Simulation summary

DFT (r2SCAN) gives Cu₃ZrY (Cmcm, #63) a formation enthalpy of -0.18 eV per atom.
DFT (r2SCAN) predicts that Sc2RuIrGa4 (Amm2) has an unscreened plasma energy of the conduction electrons of 4.36 eV, a lowest principal unscreened plasma frequency of 3.81 eV, a lowest plasmon excitation energy of 16.43 eV, a −ε1/ε2 at 633 nm of 0.14, a solar absorptivity of the opaque material of 40 % and a visible light transmission (VLT) through a 10 nm film of 30 %.
DFT (r2SCAN) predicts that GaZr₂N (R-3m, #166) (remark: metallic, and in good metals electrons carry most of the heat) has a κe at room temperature (Wiedemann–Franz, PBEsol) of 25 W/m·K, a K/G of 1.84, a P-wave velocity VP of 6.18 km s⁻¹, a shear sound velocity of 3.47 km s⁻¹, an average sound velocity of 3.86 km s⁻¹, a Debye temperature of 456 K and a minimum lattice thermal conductivity of 1.1 W/m·K.
r2SCAN+U gives PbFe₂O₇B₂ (R32, #155) a ΔE to next VB (same spin) of 0.04 eV.
hybrid DFT (HSE06) predicts that K2Se (Pnma) has a theoretical minimum direct band gap of 2.95 eV and a theoretical band gap with SOC of 2.89 eV.
DFT (r2SCAN) gives ZnSrSi (P6₃/mmc, #194) a product of resistivity and electron mean free path along the least favourable axis of 74.3 ×10⁻¹⁶ Ω m².
DFT (r2SCAN) predicts that NiRhSi (Pnma) has an absorption cross section per particle volume (C_abs/V) for a small sphere immersed in water, 400 to 700 nm of 14 μm²/μm³ and an absorption cross section per particle volume (C_abs/V) for a small sphere immersed in water, 700 to 1350 nm of 5.5 μm²/μm³.
DFT (r2SCAN) predicts that InPdSc (P-62m, #189) has an interband imaginary permittivity ε″ at 3 eV of 12 and an interband imaginary permittivity ε″ at 5 eV of 8.1.